Ge2SiC in P-4m2; HSEsol; D(E) averaged from about 0.2 eV below to about 0.2 eV above EF: 0.014 states/eV per atom
VSe4 in P4/mcc; LDA; D(E) averaged from about 0.2 eV below to about 0.2 eV above EF: 0.334 states/eV per atom
V4CN3 in Pmm2, lattice fixed to that of Ta4CN3; mBEEF; D(E) averaged from about 0.2 eV below to about 0.2 eV above EF: 0.766 states/eV per atom
MgLuNi2P2 in P-3m1; PBEsol; D(E) averaged from about 0.2 eV below to about 0.2 eV above EF: 0.419 states/eV per atom; unscreened plasma energy averaged over polarisation directions: 4.210 eV; ħω_p,ab: 4.963 eV; c-axis Drude plasma frequency: 1.982 eV; ⟨ρλ⟩ (orientational average): 15.95 10⁻¹⁶ Ω m²; bulk resistivity × MFP, basal plane: 12.14 10⁻¹⁶ Ω m²
TaTiSi4 in Amm2, on the lattice of ZrTiSi4; LDA; D(E) averaged from about 0.2 eV below to about 0.2 eV above EF: 0.512 states/eV per atom
Ga4N2PSb in Cm; HSE06; D(E) averaged from about 0.2 eV below to about 0.2 eV above EF: 0.103 states/eV per atom
Zr2AuAs4 in P-4m2, lattice fixed to that of Zr2CuAs4; HSE06; D(E) averaged from about 0.2 eV below to about 0.2 eV above EF: 0.178 states/eV per atom
YPt2Li in I4/mmm, lattice fixed to that of YPt2Cu; r²SCAN; D(E) averaged from about 0.2 eV below to about 0.2 eV above EF: 0.502 states/eV per atom; average electron speed at the Fermi level: 5.508 10⁵ m/s; unscreened plasma energy averaged over polarisation directions: 5.340 eV; ħω_p,ab: 5.627 eV; c-axis Drude plasma frequency: 4.713 eV; ⟨ρλ⟩ (orientational average): 10.97 10⁻¹⁶ Ω m²